DFT results

With PBEsol on HSE06 geometries, we obtain for a Si dangling bond (backed by two O and one Si) with added F (charge 0; 1.7 Å into the amorphous SiO2 from the interface; nearest its centre are F at 0.8 Å, Si at 0.8 Å and O at 2.0 Å) in a stack of SiO2/Si0.75Ge0.25(110) system with the in-plane lattice parameter fixed to that of Si (remark: atoms' shifts narrowly missed their lab check; one small model of the interface) an O 1s ΔBE due to the defect (initial state, single atom, r = 4.2 Å from the defect centre) of 0.04 eV, an O 1s ΔBE due to the defect (initial state, single atom, r = 4.3 Å from the defect centre) of -0.04 eV, an O 1s ΔBE due to the defect (initial state, single atom, r = 4.4 Å from the defect centre) of 0.01 eV and a Si 2p ΔBE due to the defect (initial state, single atom, r = 4.4 Å from the defect centre) of -0.04 eV. With PBEsol on HSE06 geometries, we obtain for an O vacancy with added H (charge +3; 0.9 Å into the amorphous HfO2 from the interface; nearest its centre are H at 0.0 Å, O at 1.0 Å and Hf at 2.8 Å) in a stack of amorphous SiO2 capped with amorphous HfO2 (remark: atoms' shifts narrowly missed their lab check; one small model of the interface; includes a wider rearrangement of the stack; atoms move off their sites; the passivant doesn't stay bonded at the defect) an O 1s ΔBE due to the defect (initial state, single atom, r = 1.0 Å from the defect centre) of 0.95 eV, a Hf 4f ΔBE due to the defect (initial state, single atom, r = 2.8 Å from the defect centre) of 0.83 eV, a Hf 4f ΔBE due to the defect (initial state, single atom, r = 2.9 Å from the defect centre) of 0.59 eV, an O 1s ΔBE due to the defect (initial state, single atom, r = 2.9 Å from the defect centre) of 0.67 eV, a defect-induced O 1s BE shift without final-state effects (one atom 3.0 Å from the defect center, lower signed value of the 2 site types there) of 0.38 eV and a defect-induced O 1s BE shift without final-state effects (one atom 3.0 Å from the defect center, higher signed value of the 2 site types there) of 0.66 eV.